Calculated properties

With GGA-PBEsol, we obtain for CCr2NNi (Cmc21, no. 36) a mean distance from Ni to its 4 nearest neighbours of 2.054 Å.
With GGA-PBEsol, we obtain for Ca3Pt3Ni2PdGe6 (F222) a mean distance from Ni to its 4 nearest neighbours of 2.385 Å.